Computed values

*NH3 → *NH2 + *H on PF3*-precovered Rh(111), 3.0 PF3* nm⁻², simulation cell of 1.01 nm² in the surface plane by harmonic transition-state theory on RPBE//rev-vdW-DF2 → log10 of the forward rate constant in s⁻¹ (200 °C) -2.4, log10 of the forward rate constant in s⁻¹ (300 °C) 0.1, log10 of the forward rate constant in s⁻¹ (400 °C) 2.0, log10 of the backward rate constant in s⁻¹ (300 °C, per site at unit coverages) 3.3
the reaction N2O* → N2* + O* on Ir(111) precovered with 1.9 (Cp) per nm², 1.61 nm² cell by harmonic transition-state theory on RPBE//rev-vdW-DF2 (remark: the layer rearranges into a lower form than its reference; the layer has a lower arrangement that the search missed; counts from the reactant's rearranged layer; the top may be too high, as its layer is in a higher form than the reactant's; the reactant is unbound in this method, so this means little) → log10 of the forward rate constant in s⁻¹ (200 °C) 13.0, log10 of the forward rate constant in s⁻¹ (300 °C) 13.1, log10 of the forward rate constant in s⁻¹ (400 °C) 13.1
surface step CH3OH* → CH3* + OH* on Mo (110) precovered by 2.3 (Cp) per nm², simulation cell of 1.75 nm² in the surface plane by harmonic transition-state theory on RPBE//rev-vdW-DF2 (remark: the reactant is unbound in this method, so this means little) → log10 of the forward rate constant in s⁻¹ (200 °C) 5.0, log10 of the forward rate constant in s⁻¹ (300 °C) 6.6, log10 of the forward rate constant in s⁻¹ (400 °C) 7.8
the reaction Ru(acac)3* → Ru(CH3C(O)CHC(CH2)O)(acac)2* + H* on Ru(10-15) precovered with 10.6 B per nm², 1.69 nm² cell, acac: acetylacetonate by harmonic transition-state theory on optB88-vdW//rev-vdW-DF2 (remark: the same calculation in rev-vdW-DF2 missed its lab check on clean surfaces' barriers; the surface itself rearranges; the program warned about an electronic state; the search may have missed a lower arrangement of the layer; may be too fast, as any rise to the separated fragments isn't counted) → log10 of the forward rate constant in s⁻¹ (200 °C) 9.0, log10 of the forward rate constant in s⁻¹ (300 °C) 9.7, log10 of the forward rate constant in s⁻¹ (400 °C) 10.2
reaction Co(acac)2* → Co(CH3C(O)CHC(CH2)O)(acac)* + H* on Si-terminated CoSi2(111) precovered with 4.7 I per nm², 1.49 nm² cell, acac: acetylacetonate by harmonic transition-state theory on r2SCAN+rVV10//rev-vdW-DF2 (remark: the same calculation in rev-vdW-DF2 missed its lab check on clean surfaces' barriers; the layer rearranges into a higher form than its reference, and a lower one may exist; may be too fast, as any rise to the separated fragments isn't counted; may be bound too weakly, as this method favours another spin) → log10 of the forward rate constant in s⁻¹ (200 °C) 4.2, log10 of the forward rate constant in s⁻¹ (300 °C) 5.4, log10 of the forward rate constant in s⁻¹ (400 °C) 6.2, log10 of the reaction probability per collision from the gas (300 °C, if the layer doesn't block it) -6.1